Calculated properties

SevenNet-l3i5 (machine-learned potential) run on Cu2ZnAl2 in Pmmn, (100) surface, 4.1 Å film finished: surface energy = 1.14 J/m2
r2SCAN+rVV10 run on CoTa2 in No. 140, silicon-on-cobalt substitution, 1 out of 8 finished: substitution energy = -1.26 eV
GGA-PBEsol run on ordered Ge2Sn0.5Si0.5N4 in No. 160 finished: hole mass (harmonic mean over directions) = 0.718 m_e, shear modulus (Hill average) = 162.1 GPa, Young's modulus (Hill average) = 394.0 GPa, elastic constant C11 = 474.4 GPa, elastic constant C12 = 128.6 GPa, elastic constant C13 = 93.58 GPa
WC run on Co4Fe, thin (0001)-oriented layer, thickness ≈ 8 Å, indexed as {111} in the underlying cubic cell, Mn substituted for the outermost Co finished: work function = 3.28 eV
r2SCAN+SOC run on InPdPtSc (110) in No. 216, 9.2 Å thick film finished: calculated band gap = 0.00 eV
PET-OMAD-S (machine-learned potential) run on PtPd9Zn2 in P4/mmm, neutral Pt-on-Zn antisite, 48-atom cell, from the pure elements finished: formation energy = 1.06 eV
GGA-PBEsol run on Ga3Ir2NiTi3 in No. 189 finished: elastic constant C33 = 271.2 GPa, elastic constant C44 = 101.4 GPa, Poisson's ratio (Hill average) = 0.289, longitudinal speed of sound in a polycrystal = 5.534 km/s, transverse speed of sound in a polycrystal = 3.014 km/s, elastic Debye temperature = 412.3 K
HSE run on As2In5N2P in No. 44, neutral indium vacancy (next to 2 As and 2 P), 30-atom cell, μ_i = μ_i(pure element) (remark: doubtful: it includes the strain energy of another functional's geometry) finished: formation energy = 3.98 eV